crystal; symmetry; system; theory; remark; result
IGZO (InGaZnO4); No. 10; point defect W_In, Ga and Zn ordered in rows, charge +2, spin 1/2, on the In site with 6 O at a mean 2.19 Å, about Ci symmetry, nucleus: Ga with 5 O at 1.86 to 2.11 Å, 3.64 Å from the atom with the most spin, mean of 2 alike; DD-PBE0 on HSE06 geometries; "sensitive to the k-mesh; the isotropic part lacks core polarization"; "A_iso(⁶⁹Ga) 28.7 MHz; b(⁶⁹Ga) (axial hf term, A∥ = a + 2b) 1.44 MHz"
reaction Ta(NH2)(Cp)* → Ta(NH2)* + (Cp)* on N-terminated ε-TaN(10-11); -; -; optB88-vdW//rev-vdW-DF2; "the same calculation in rev-vdW-DF2 missed its lab check; the saddle has no imaginary mode on a rigid slab; the surface itself rearranges"; forward activation barrier from the adsorbed reactant 2.24 eV
GaAs(110) clean surface; -; "reaction PH3(g) → PH2* + H* (dissociative adsorption; PH2 goes to the Ga atom and H to the As atom) at two top atoms that face each other across a trough (bare Ga and bare As), in-plane supercell area 1.35 nm²"; r²SCAN+rVV10; -; "QTAIM (Bader) charge of the reacting Ga atom at the transition state 0.75 e; QTAIM (Bader) charge of the reacting As atom at the transition state -0.55 e; QTAIM (Bader) charge of the reacting P atom at the transition state 0.77 e; QTAIM (Bader) charge of the reacting H atom at the transition state 0.02 e"
hafnium disilicide (HfSi2); No. 63; self-supporting film (orientation (001), thickness 1.09 nm), at 300 K, for charge transport in the [100] direction in a slab of 6 atomic planes; RPBE on rescaled r²SCAN geometries; not checked against measurements; "ballistic-limit G/W 5.01 G₀/nm; ballistic conductance per unit area 0.352 ×10¹⁵ S/m²; ballistic conductance per unit area relative to bulk 0.929; relative conductivity σ/σ_bulk (constant-τ approximation, same τ for both) 0.811"